First-principles data

MACE-MPA-0 (machine-learned potential) gives Ca2TiTaO6 (space group I4/m) a softest optical mode frequency at q = 0 (negative if unstable) of -127.1 cm-1. WC gives a 2D slab of ZrSeTe (remark: doubtful) an electron work function of 4.87 eV. PET-OMat-S (machine-learned potential) gives TaNi3 (space group Pmmn) (-3.6% uniaxial strain along [010], other dimensions held) an E_strain of 21.74 meV per atom and a uniaxial stress (+ tensile, − compressive) of -16.68 GPa. PBE gives ordered GaAs0.5Sb0.5 (space group Pmm2) (+2.4% biaxial strain in (100), no Poisson relaxation) an E_strain of 11.26 meV per atom and an average in-plane stress (tensile positive) of 2.770 GPa. optB88-vdW gives GeTaCSn (space group Pmm2) a density of states within about 0.2 eV of the Fermi energy of 0.572 states/eV per atom and an avg. Fermi velocity vF of 4.598 10⁵ m/s. PBE+D4 predicts that Sr2Hg2CTe (space group P-6) (at 0.5 GPa) has a density of states within about 0.4 eV of the Fermi energy of 0.290 states/eV per atom. PBE predicts that ordered In0.5Sc0.5N (space group P3m1) has a mean atomic volume of 15.2 Å^3/atom. PBEsol predicts that ordered CdSnS1.5Se0.5 (space group Pm) has a mean atomic volume of 22.3 Å^3/atom. mBJ predicts that AlN (space group P63/mmc) (at 1.5 GPa) has an electron effective mass of 0.35 mₑ. PBEsol0 predicts that Al5InN6 (space group P2/m) has a calculated E_gap of 5.26 eV. SevenNet-0 (machine-learned potential) predicts that ZnB4In (space group Pmmm) (remark: doubtful: it relaxed to a cell whose proportions differ from the given one's by over 8%; without LO-TO splitting) has a highest phonon wavenumber at q = 0 (without LO–TO splitting) of 910 cm-1. r2SCAN+rVV10 predicts that ordered W0.5Mo0.5Te2 (space group P-6m2) (external pressure of 3 GPa) has a mean atomic volume of 24.2 Å^3/atom. vdW-DF2 predicts that ordered W0.5Mo0.5O3 (space group Amm2) (external pressure of 1.5 GPa) has a calculated E_gap of 1.22 eV. r2SCAN+rVV10 predicts that HfSiO4 (space group P-421m) (at 2.5 GPa) has an electron effective mass of 1.58 mₑ. PBEsol predicts that In3As2Sb (space group P3m1) has a cell length a of 4.396 angstrom, a unit-cell edge length c of 10.78 angstrom, a calculated density of 5.669 g/cc and an average nearest-neighbor distance of 2.658 angstrom. rVV10 gives ordered Sn0.625Ge0.375O (space group Cm) a cell length a of 5.412 angstrom, a lattice parameter b of 5.402 angstrom, a unit-cell edge length c of 19.08 angstrom, a calculated density of 5.594 g/cc, an average nearest-neighbor distance of 2.118 angstrom and an angle β between the conventional lattice vectors a and c of 90.05 deg.